DFT results

GaTa₂Sc₂As (space group #22), neutral Ga on the As site (Ga_{As}), 36-atom cell, from the pure elements by DFT (PBEsol) (remark: doubtful: it includes the strain energy of another functional's geometry) → defect formation energy 1.53 eV
galena (PbS) (space group Fm-3m), neutral S vacancy, 32-atom cell, S-rich by DFT (PBE) (remark: doubtful: it includes the strain energy of another functional's geometry) → defect formation energy 1.80 eV
Al₃CuPt (space group #156), neutral Pt vacancy (V_{Pt}), 30-atom cell, from the pure elements by PET-MAD-S 1.6 (machine-learned potential) → defect formation energy 3.62 eV
SnAu (space group #63), neutral Au vacancy (V_{Au}), under -1.5% of biaxial strain in the (11-20) plane, 32-atom cell, Sn-rich by DFT (PBEsol) → defect formation energy 0.07 eV
WMoSe2Te2 (space group P3m1), neutral Se vacancy (next to 3 Mo), 24-atom cell, from the pure elements by rev-vdW-DF2 → defect formation energy 3.29 eV
SnSi₃O₈ (space group #65), neutral Si vacancy (V_{Si}) (site 1 of 2), 24-atom cell, from the pure elements by SevenNet-l3i5 (machine-learned potential) → defect formation energy 12.90 eV
BaSrH₄ (space group #123), neutral H vacancy (V_{H}), 24-atom cell, from the pure elements by MACE-MPA-0 (machine-learned potential) → defect formation energy 0.65 eV
MoW₂S₄Se₂, neutral Se on the W site (Se_{W}) (next to 4 S and 2 Se) in a sheet, 27-atom cell, from the pure elements by PET-OMat-S (machine-learned potential) → defect formation energy 5.31 eV
Ga₅InP₆ (space group #156), neutral P vacancy (V_{P}) (site 1 of 6), 36-atom cell, from the pure elements by PET-OMat-S+D3(BJ) (machine-learned potential) → defect formation energy 3.24 eV
GeSi₇ (space group #12), neutral Ge on the Si site (Ge_{Si}) (site 1 of 7), 32-atom cell, Ge-rich by DFT (LDA) (remark: doubtful: it includes the strain energy of another functional's geometry) → defect formation energy 0.03 eV
ScAl2InO6 (space group R3), neutral Al vacancy (site 2 of 2), 40-atom cell, from the pure elements by MS2 (remark: doubtful: it includes the strain energy of another functional's geometry) → defect formation energy 12.16 eV
cubic Ti₂C, neutral O at an interstitial site (Oᵢ), 24-atom cell, C-rich by DFT (PBE) → defect formation energy -5.67 eV
CdHgSe2 (space group P3m1), neutral Se vacancy (next to 1 Cd and 3 Hg), 36-atom cell, from the pure elements by PBE+D4 (remark: doubtful: it includes the strain energy of another functional's geometry) → defect formation energy 1.59 eV
ScInSiGeO7 (space group P1), neutral Ge interstitial, 33-atom cell, from the pure elements by DFT (PBEsol) → defect formation energy 3.59 eV
MnS (space group #119), neutral native S interstitial (Sᵢ), 32-atom cell, Mn-rich by revPBE (remark: doubtful: it includes the strain energy of another functional's geometry) → defect formation energy 3.08 eV
Ni₃Nb (space group #59), neutral Ni vacancy (V_{Ni}) (site 2 of 2), 32-atom cell, Ni-rich by DFT (PBEsol) → defect formation energy 2.02 eV
AlAs, neutral As on the Al site (As_{Al}), 32-atom cell, As-rich by DFT (PBE) → defect formation energy 1.23 eV
Ga2AlP2As (space group P3m1), neutral P vacancy (next to 1 Al and 3 Ga), 24-atom cell, from the pure elements by DFT (PBEsol) (remark: doubtful) → defect formation energy 3.22 eV
ZrTa2C3 (space group Pmmm), neutral C vacancy (site 4 of 4), 24-atom cell, from the pure elements by DFT (PBE) → defect formation energy 0.33 eV
Bi₃SbSe₆, neutral Se vacancy (V_{Se}) (site 3 of 6) in a sheet, 20-atom cell, from the pure elements by MACE-MPA-0 (machine-learned potential) → defect formation energy 1.85 eV
HfSSe (space group #156), neutral S on the Se site (S_{Se}), under +1% of biaxial strain in the (0001) plane, 27-atom cell, from the pure elements by DFT (PBE) (remark: doubtful: it includes the strain energy of another functional's geometry) → defect formation energy -0.45 eV
SnCdMgSiO₆ (space group #146), neutral Cd on the Sn site (Cd_{Sn}), 70-atom cell, from the pure elements by WC (remark: doubtful: it includes the strain energy of another functional's geometry) → defect formation energy 4.30 eV
CuMgO₃ (space group #148), neutral O vacancy (V_{O}), 40-atom cell, from the pure elements by DFT (r2SCAN) → defect formation energy 0.34 eV
SnGeSe₄ (space group #82), neutral Ge vacancy (V_{Ge}), under +0.8% of biaxial strain in the (001) plane, 30-atom cell, from the pure elements by PBEsol+D3 → defect formation energy 2.33 eV